First-principles data

| formula | space group | system | functional | remark | result |
|---|---|---|---|---|---|
| CoGaLiTa | #216 | substitutional Nb impurity at the Ta site, site fraction 1/8 | DFT (LDA) | doubtful: it includes the strain energy of another functional's geometry | energy of substitution -0.1 eV |
| Au2Ga2In | #194 | neutral Ga on the In site, cell size N_atoms = 30 | DFT-r2SCAN | - | average displacement of first-nearest-neighbor atoms away from the defect site -0.100 Å; largest displacement of a host atom 0.102 Å |
| (10-10)-oriented MAX-phase AlCHf2 surface | - | film thickness 5.6 Å | r2SCAN+D3(BJ) | doubtful: it includes the strain energy of another functional's geometry | surface energy γ 2.6 J/m2 |
| IrLi8O6 | #148 | - | HISS | - | largest local magnetic moment (spin contribution) 0.662 Bohr magnetons |